Calculated properties

A N-on-Ge substitution in In2GeSe [I-42d] (growth conditions most conducive to defect formation) was studied in r²SCAN+rVV10 with HSE06 band edges (remark: further charges may be stable), where its midgap formation energy equals 1.32 eV. A Se-on-Bi antisite in rhombohedral AgBiSe2 was studied in r²SCAN with HSE06 band edges, where its transition level ε(+1/−1) measured from the VBM equals 0.31 eV and its transition level ε(+1/−1) measured down from the CBM equals 0.42 eV. Within DFT-r2SCAN, a dilute O-on-B substitution in CrB-type MnB is found to have a ΔH_sol at saturation of 4.13 eV and a solute-induced volume change of 5.1 Å³ per solute atom. Within DFT-r2SCAN, the (100) surface of PtSe [P42/mmc] (ending in half a plane of PtSe2 over Pt) is found to have an outward shift δz of outer Pt atoms with respect to mid-slab of -0.44 Å and an outward shift δz of outer Se atoms with respect to mid-slab of -0.18 Å. Within r²SCAN with HSE06 band edges, a Li-on-Si antisite in LiSi2N3 [Cmc21] (growth conditions most conducive to defect formation) is found to have a defect formation energy of the -2 charge state for E_F at the valence band edge of 9.05 eV and a defect formation energy of the -3 charge state for E_F at the valence band edge of 12.41 eV. Within r²SCAN+rVV10 with HSE06 band edges, Ge on As's site in CdAs2 [I4122] (in the growth that favours it most) is found to have a defect formation energy of the 0 charge state for E_F at the valence band edge of 1.41 eV and a defect formation energy of the -1 charge state for E_F at the valence band edge of 1.49 eV. the (102) Ag2BeSnSe4 surface [I-4] (outermost layer Se, subsurface Ag2BeSnSe2) was studied in r²SCAN+rVV10, where its average surface formation energy equals 0.56 J/m2, its energy of occupied surface states above the valence band maximum equals 0.31 eV and its average isotropic surface stress (positive = tensile) equals 0.4 N/m. O vacancy in Sr5CaAl2O8F2 [Fmm2] (site 8c at 0 0.15 0.48) was studied in r²SCAN with HSE06 band edges (remark: further charges may be stable), where its number of unpaired electrons (q = +2) equals 0.00, its number of unpaired electrons (q = +1) equals 1 and its number of unpaired electrons (q = 0) equals 0.00. Within DFT-HSE06, the (121) In2Cr3F8 surface [P-1] (outermost layer 4 F, subsurface InCr, from the bulk band edges) is found to have an E_vac − E_VBM of 5.2 eV. the (10-11) C14 HfFe2 surface [P63/mmc] (outermost layer HfFe, subsurface Fe) was studied in DFT-r2SCAN, where its WF equals 3.9 eV. Within r²SCAN with HSE06 band edges, Li on Ca's site in Ca2SiB2O7 [P-421m] (remark: further charges may be stable) is found to have a ZPL (e⁻ capture at q = 0) of 5.71 eV, a relaxation energy for electron capture in charge state 0 of 1.35 eV, an average phonon energy for electron capture in charge state 0 of 96 meV, a lower-bound estimate of the Huang–Rhys parameter S for electron trapping in charge state 0 of 14.0, a classical ΔE_b for nonradiative electron capture at charge 0 of 3.52 eV and a PL band maximum ħω_max for radiative capture of a CBM electron in charge state 0 of 4.36 eV. Within DFT-HSE06, an O vacancy in NdMoO4Br [P-1] (2i site at (0.18, 0.51, 0.46)) (remark: 4f levels left out) is found to have a transition level ε(+2/+1) measured from the VBM of 1.33 eV and a transition level ε(+2/+1) measured down from the CBM of 1.74 eV.